Formula & System & Theory & Remark & Harm. freq. [cm-1] & Harmonic wavenumber with deuterium substituted for hydrogen [cm-1] \\
\hline
amorphous SiO2 with 4.1 OH per nm² & band of the O-H stretch of hydrogen-bonded OH bonded to Si (the higher in wavenumber of 2 such; one mode per cell) at the reacting site before the step O-H* + O-Hf(OH)3* → (O)2Hf(OH)2* + H2O (earlier: HfCl4 binds at O-H and loses Cl as HCl, then H2O replaces the grafted group's Cl with OH, releasing HCl (three times)), 1.5 nm² cell & r2SCAN+rVV10 & such values missed their lab check in r2SCAN+rVV10; one small patch, and a learned potential made the glass & 3551 & 2590 \\